DFT results

r²SCAN+rVV10 gives Sb-121 Mossbauer data on CaSbS2F (P4/nmm, no. 129) a chemical isomer shift of antimony with respect to InSb of -5.91 mm/s, an electric quadrupole interaction parameter eQV_zz for antimony of 9.64 mm/s, an electric field gradient Vzz at Sb of -22.0 ×10²¹ V/m² and an EFG asymmetry (Sb) of 0.00.

DFT-r2SCAN gives Pt6Zn8Ga (R-3, no. 148) an optical reflectivity R at 450 nm of 59 %, an optical reflectivity R at 550 nm of 54 %, an optical reflectivity R at 633 nm of 65 % and an optical reflectivity R at 650 nm of 69 %.

DFT-HSE06 gives TlIn2GaF6 (R-3, no. 148) a calculated direct gap Eg^dir of 3.67 eV, a calculated SOC-corrected band gap of 3.32 eV and a calculated direct gap Eg,dir with spin-orbit coupling included of 3.56 eV.

r²SCAN+rVV10 gives NH4Sn(C2O4)F (P21/c) a F 2p electron count per atom (filled states) of 5.6 and an occupied F 2p band center relative to the valence band maximum of -3.92 eV.

DFT-r2SCAN gives Y2Zn3Al (Cm) a DOS at EF of 0.46 per eV per atom.

DFT-r2SCAN gives Y2Rh5SiB2 (P4/mbm, no. 127) a mean net atomic charge of Y from Bader analysis of 1.70 e, a mean net atomic charge of Rh from Bader analysis of -0.62 e, a mean net atomic charge of Si from Bader analysis of 0.22 e and a mean net atomic charge of B from Bader analysis of -0.25 e.

DFT-r2SCAN gives CuSbSe (P2_13, no. 198) a Se 4p electron count per atom (filled states) of 4.6 and a normalized first moment of the occupied Se 4p projected density of states about EF of -4.01 eV.

DFT-r2SCAN gives ZrTiGa2 (Pmmm, no. 47) a DOS at EF of 0.58 per eV per atom.